Simulation summary

KBeScS3 [Cmcm]
functional: r²SCAN shifted to the HSE06 gap
long-wavelength limit of the optical refractive index n∞: 2.20
ε∞: 4.82
RI at 589 nm: 2.31
long-wavelength refractive-index anisotropy: 0.153
birefringence at 589 nm: 0.207
Abbe number Vd: 14

CuGaZrS3 [Cmcm, #63]
functional: r²SCAN shifted to the HSE06 gap
long-wavelength limit of the optical refractive index n∞: 3.21
ε∞: 10.3
RI at 589 nm: 3.65
long-wavelength refractive-index anisotropy: 0.174
birefringence at 589 nm: 0.501
photon energy at which the direct absorption coefficient reaches 1 μm⁻¹: 1.51 eV